Calculations on Pt2AuZn6 (010) (C2/m, No. 12) (7.6 Å film) with HSE06 yield a calculated band gap of 0.00 eV.
With mBEEF, we obtain for Al2S2Se (I41md, No. 109) a formation energy of -1.17 eV/atom.
With SevenNet-l3i5 (machine-learned potential), we obtain for As_N (site 5 of 5) in Ga7AlN5P3 (P3m1, No. 156) (1 in 15) a substitution energy of 2.02 eV.
With PBEsol, we obtain for Nb8BC3 (C2/m, No. 12) a formation energy of -0.50 eV/atom.